Calculated properties

Task: estimate the HSE06 hybrid DFT result for a (110) slab of In3PdSc4 (≈9-Å-thick layer with the outermost In substituted by Tl, indices in the ordered crystal's lattice basis).
Answer: density of states within about 0.2 eV of the Fermi energy 0.523 states/eV per atom